Mg3Ni3MnO8 (magnesium nickel manganese oxide) [No. 166] was studied in r2SCAN+U, where its in-plane electron effective mass m*_ab equals 1.8 m0 and its electron effective mass along c equals 7.5 m0.